First-principles data

Q: What does PBEsol give for Pd3Si2 (R-3m)?
A: The lowest optical phonon at the zone centre (negative if imaginary) is 63.25 cm⁻¹.

Task: estimate the r²SCAN result for AlTi2SiGe (Imm2).
Answer: density 4.808 g/cm³, mean distance to the nearest neighbour 2.503 Å, lattice constant a 3.812 Å, lattice constant b 7.335 Å, lattice constant c 5.520 Å and mean distance from the Ti site to its 8 nearest neighbours 2.741 Å

Task: estimate the PBEsol result for Lu4PAsBiSb (P2/m).
Answer: volume 24 Å³/atom

Task: estimate the HSE06+D3 result for SiAsS (P-1) (+2.4% uniaxial strain along [100], other dimensions held).
Answer: mean distance to the nearest neighbour 2.228 Å, shortest distance from As to its first shell of neighbours 2.392 Å and longest distance from As to its first shell of neighbours 2.469 Å